Computed values

formula	space group	theory	result
Fe$_3$GaGe$_2$	P6/mmm	DFT (r2SCAN)	electrons per atom (filled shells, Fe 3d) 6.8; band centre from the Fermi level (filled shells, Fe 3d) -2.73 eV; electrons per atom (filled shells, Ga 4s) 1.4; band centre from the Fermi level (filled shells, Ga 4s) -6.67 eV; electrons per atom (filled shells, Ga 4p) 2.1; band centre from the Fermi level (filled shells, Ga 4p) -3.30 eV
Ba4PtSi3	Pmm2	DFT (r2SCAN)	interband ε2 (3 eV) 12; interband ε2 (5 eV) 5.7
Ca$_2$Ag$_2$Ga	Immm	DFT (r2SCAN)	field gradient Vzz (Ca) 0.94 ×10²¹ V/m²; field gradient's asymmetry (Ca) 0.74; quadrupole coupling size (Ca) 0.927 MHz; highest NQR line (Ca) 0.187 MHz; field gradient Vzz (Ag) 13.9 ×10²¹ V/m²; field gradient's asymmetry (Ag) 0.25
CoNi$_2$Ir$_8$	C2/m	DFT (r2SCAN)	nearest neighbours (Ni–Ir) 2.62 Å; nearest neighbours (Ir–Ir) 2.63 Å; nearest neighbours (Co–Ir) 2.65 Å